{"formula": "Nb3TaTiMo2", "sg": "R3m", "case": "1 + 1 superlattice", "xc": "DFT (LDA)", "N(E) within ~0.4 eV of E_F [states/eV per atom]": 1.102}